We ran r²SCAN+rVV10 on one Li atom on a free-standing 1H-WSe$_{2}$ sheet with an O impurity on one Se site of the upper surface (at the energy maximum along the penetration reaction coordinate) and found that its energy penalty for distorting the sheet is 2.75 eV.
When a free-standing brookite TiO$_{2}$ nanosheet with (010) faces and 5 cation layers (pristine surface, indexed using lattice parameters 9.2, 5.4 and 5.1 Å) is calculated with r²SCAN+rVV10 (remark: not checked against measurements), the avg. cation Bader charge, cation layer no. 1 from surface, avg. of both faces is 2.26 e, the avg. cation Bader charge, cation layer no. 2 from surface, avg. of both faces is 2.33 e and the avg. cation Bader charge, cation layer no. 3 from surface, avg. of both faces is 2.34 e.
When Ca incorporated on the Si sublattice (Ca$_\text{Si}$) in beta-silicon nitride is calculated with G0W0@r²SCAN + r²SCAN relaxation energies (remark: the host's gap may be too narrow; not converged with the cell's size; not checked against measurements), the ε(-1/-2) − E$_{v}$ is 2.20 eV.
We ran r²SCAN ΔSCF on r²SCAN+rVV10 geometries on an F atom (in F5Mo; bonded to Mo, and to Co of the surface; one of 2 alike) of the adsorbed product of the step MoF6 → MoF5* + F* on adsorbate-free Co (0001) facet (adsorbate coverage of 1.19 per nm²) (remark: not checked against measurements; the product may have lower forms) and found that its F 1s XPS chemical shift referenced to F bonded to Mo in the free MoF$_{6}$ molecule after addition of the adsorbate-free surface's work function is -4.23 eV, its F 1s BE shift, initial-state part (adsorbate-free surface WF added, reference: F bonded to Mo in gas-phase MoF$_{6}$) is -1.58 eV and its final-state effect on the F 1s core-electron binding energy shift from F bonded to Mo in gaseous MoF$_{6}$, with energy scales aligned by adding the adsorbate-free surface's work function is -2.65 eV.